Calculated properties

BiCuInPd (space group P3m1, no. 156); r²SCAN; mass per unit volume 9.967 g cm⁻³; mean nearest-neighbour distance 2.692 Å; a-axis lattice constant 4.196 Å; unit-cell parameter c 5.395 Å; average distance between In and its 6 nearest neighbours 2.756 Å
CsLaO6Zr2 (space group Amm2, no. 38); GGA-PBE (remark: doubtful); conduction-band effective mass 0.80 m_0
C2HfMoN2Zr2 (space group Pm, no. 6), 2 + 2 superlattice; MACE-MPA-0 (machine-learned potential); B0 237 GPa
AlBi2O6Ru (space group R3, no. 146), 1 + 1 superlattice; GGA-PBEsol (remark: doubtful: it includes the strain energy of another functional's geometry); formation energy -1.54 eV per atom
AlW2 (space group Fmmm, no. 69); GGA-PBE; computed energy gap 0.00 eV
MoNb2S2Se6W (space group Pmm2, no. 25), 1 + 1 superlattice; GGA-PBE; DOS near EF (about ±0.4 eV) 0.446 states/eV per atom
wolframite-type scandium tantalate; HSE03; computed energy gap 5.64 eV
AlC2CdNi6 (space group P4/mmm, no. 123), 2 + 2 superlattice; optB88-vdW (remark: doubtful: it includes the strain energy of another functional's geometry); formation energy -0.12 eV per atom
CHfOSn (space group R3m, no. 160); r²SCAN; reciprocal of the direction-averaged inverse hole effective mass 0.473 m_0
AlAsInSb (space group P3m1, no. 156), 3 + 3 superlattice; r²SCAN; average volume per atom 28.8 Å^3/atom
indium monosulfide, isolated sheet, two layers, turned 180°, S over S; PBE+D3; IP 6.20 eV
BaHf2O6Sr (space group Fm-3m, no. 225); MS2; computed energy gap 3.93 eV